Simulation summary

Task: estimate the DFT-HSE06 result for tantalum titanium silicide (TaTiSi) (No. 69).
Answer: density of states within about 0.2 eV of the Fermi level 0.496 states/eV per atom

Q: What does LAK give for the Y-Ta-Ru compound YTa2Ru3 (No. 123)?
A: The energy of formation is -0.51 eV per atom.

Q: What does vdW-DF2 give for Sr2Mn2OTe2F2 (I4/mmm)?
A: The largest spin moment on one atom is 4.129 μB.

Q: What does HISS give for bismuth molybdenum nitride (BiMoN3) (No. 63)?
A: The theoretical band gap is 1.41 eV.

Q: What does DFT-r2SCAN give for LaBa2SbO6 (No. 225)?
A: The density is 6.440 g/cm³, the mean distance to the nearest neighbour is 2.241 Å, the lattice constant a is 8.668 Å and the mean distance from the La site to its 6 nearest neighbours is 2.344 Å.

Q: What does DFT-PBEsol give for Sr2AlNbO6 (Fm-3m) (-1% biaxial strain in the (110) plane) (remark: without LO-TO splitting)?
A: The top optical phonon is 856 cm⁻¹.

Q: What does EAM (force field) give for Ti3Cu2 (I4/mmm)?
A: The lowest optical phonon at the zone centre (negative if imaginary) is 141.2 cm⁻¹.

Task: estimate the DFT-r2SCAN result for PbGeSe2 (P4/nmm).
Answer: volume 26.9 Å³ per atom